Computed values

[PBE] orthorhombic In2ScYN4 in Pmm2, No. 25, uniaxially strained by +1.6% along [100]: electron effective mass = 0.19 m₀
[r2SCAN] hexagonal GaAlBa in P-6m2, No. 187: Debye temperature from elastic constants = 271.8 K